SnGe3 [R3m] | PET-MAD-S 1.6 (machine-learned potential) | min. optical phonon freq. at Γ (imag. as negative): 39.34 cm^-1